* hydroxyl-terminated monoclinic HfO2(-111) with 2.3 terminal and 2.3 bridged OH per nm², band of the symmetric C-H stretch of CH2 bonded to C and Si (one mode per cell) at the reacting site after the step O-H* + Si(nPr)Cl3 → O-Si(nPr)Cl2* + HCl, 1.3 nm² supercell: r²SCAN+rVV10 (remark: not checked against measurements; the product may have lower forms) infrared intensity (per cell, field normal to the surface) 0.0 km/mol
* bare W(110), band of the W-O stretch of O bonded to Mo and W (mixed with the Mo-O stretch of O bonded to Mo and W; one mode per cell) at the reacting site after the step MoO2Cl2 → MoOCl2* + O*, 1.1 nm² cell: r²SCAN+rVV10 (remark: not checked against measurements; the product may have lower forms) infrared intensity (per cell, field normal to the surface) 1.7 km/mol
* fully OH-passivated Si(111) (one group on each first-layer atom), band of the bend of OH bonded to Si (4 modes per cell) at the reacting site after the step O-H* + SiMe3(NMe2) → O-SiMe3* + HNMe2, 1.2 nm² supercell: DFT (PBEsol) (remark: not checked against measurements; an idealized termination; the product may have lower forms) infrared intensity (per cell, field normal to the surface) 83 km/mol
* a-SiO2 terminated by OH at an areal density of 4.1 nm⁻², band of the bend of OH bonded to Si (mixed with the bend of OH bonded to Ru and Si; the lower in wavenumber of 2 such; one mode per cell) at the reacting site before the step O-H* + O-Ru(EtCp)* → (O)2Ru* + EtCpH (earlier: Ru(EtCp)(dmpd) binds at O-H and loses dmpd as Hdmpd; dmpd = 2,4-dimethylpentadienyl), 1.5 nm² supercell: r²SCAN+rVV10 (remark: not checked against measurements; one small patch, and a learned potential made the glass) infrared intensity (per cell, field normal to the surface) 12 km/mol
* adsorbate-free Ir(111), band of the rock of CH3 bonded to N (the 3rd highest in wavenumber of 3 such; 5 modes per cell) at the reacting site after the step Ti(NMe2)4 → Ti(NMe2)3* + NMe2*, 1.0 nm² supercell: rev-vdW-DF2 (remark: not checked against measurements; the product may have lower forms) infrared intensity (per cell, field normal to the surface) 1.1 km/mol
* hydroxylated MgO(111), with 13.1 bridging OH per nm², band of the O-H stretch of OH bonded to three Mg (2 modes per cell) at the reacting site after the step O-H* + Hf(NMe2)4 → O-Hf(NMe2)3* + HNMe2, 0.9 nm² supercell: rev-vdW-DF2 (remark: not checked against measurements; the product may have lower forms) infrared intensity (per cell, field normal to the surface) 5.3 km/mol
* Ru(0001), with a quarter layer of O in hcp hollows (2×2), band of the C-H stretch of CH3 bonded to N (mixed with the antisymmetric C-H stretch of CH3 bonded to N; the 2nd highest in wavenumber of 4 such; 2 modes per cell) at the reacting site after the step Hf(NMe2)4 → Hf(NMe2)3* + NMe2*, 1.0 nm² cell: DFT (PBEsol) (remark: not checked against measurements; the product may have lower forms) infrared intensity (per cell, field normal to the surface) 50 km/mol
* GaN(10-10), with one NH2 on each top Ga and one H on each top N, band of the Ga-N stretch of NH2 bonded to Ga (4 modes per cell) at the reacting site before the step N-H* + HfCl4 → N-HfCl3* + HCl, 1.0 nm² cell: DFT (PBEsol) (remark: not checked against measurements) infrared intensity (per cell, field normal to the surface) 58 km/mol